DFT results

Formula  Space group  Theory  Energy relative to the R$\bar{3}$m ordering [meV/atom]
CoNi  Imma, orthorhombic  MEAM (force field)  3.511